Computed values

With HSEsol, we obtain for Ga3 La1 [C2/m] a density of states within about 0.2 eV of the Fermi energy of 0.166 states/eV per atom. Calculations on As2 Li3 Y1 [P$\bar{3}$m1] with r2SCAN+SOC yield a formation energy from the elements of -1.17 eV per atom.